First-principles data

LDA+SOC predicts that the orthorhombic Sc<sub>3</sub>As<sub>2</sub>(010) surface (Pnma, #62) (7.7 Å thick film) has a theoretical band-gap energy of 0.00 eV.

GGA-PBEsol predicts that monoclinic Ca<sub>2</sub>Rh<sub>2</sub>Fe<sub>2</sub>As<sub>3</sub>P (C2, #5) has a density of states within about 0.4 eV of the Fermi energy of 0.629 states/eV per atom and a mixing energy relative to CaRhFeP<sub>2</sub> and CaRhFeAs<sub>2</sub> in the I-4m2 structure of 2.102 meV/atom.

r2SCAN+D3(BJ)-ATM gives Sr-site Sc (site 1 of 2) in pseudowollastonite-type SrSiO<sub>3</sub> (on 1 of 6 sublattice sites) (remark: doubtful: it includes the strain energy of another functional's geometry) a substitution energy of 2.29 eV.

HSE06 hybrid DFT gives a neutral Se-on-Ge antisite (site 2 of 3) in monoclinic Ge<sub>3</sub>Sb<sub>2</sub>Se<sub>2</sub>Te<sub>4</sub> (Cm, #8) (simulation box of 33 atoms) a theoretical E<sub>LUMO</sub> − E<sub>HOMO</sub> of 0.000 eV.

r2SCAN meta-GGA gives a neutral Co-on-Sc antisite in tetragonal ScCoBN (P4/nmm, #129) (simulation box of 32 atoms) (remark: doubtful) a net magnetic moment of the simulation cell (spin only) of 3.954 μB.

r2SCAN+D3(BJ)-ATM+SOC predicts that Nb substituting for Sc (site 1 of 2) in Sc4InSnC2 (P-6m2) (1 in 16) has a density of states within about 0.4 eV of the Fermi energy of 0.399 states/eV per atom.

HSE06 hybrid DFT predicts that Ca3Bi3As2PSe3 (Cm) has an E<sub>f</sub> of -0.95 eV atom⁻¹.

GGA-PBEsol predicts that a neutral Ba vacancy in Ba2Au (I4/mmm) (27-atom cell) has a density of states within about 0.4 eV of the Fermi energy of 0.910 states/eV per atom.